According to DFT-r2SCAN, Ca4TeO3 (space group Pm-3m) (remark: doubtful: the cell and its end members may not have kept one structure) has an energy of mixing from CaO and CaTe in the Fm-3m structure of 722.0 meV/atom.